Calculated properties

trigonal WPdBaO6(11-22) surface (No. 149), top layer O, then 2 O, from the bulk band edges by r2SCAN meta-GGA => ionization energy 6.51 eV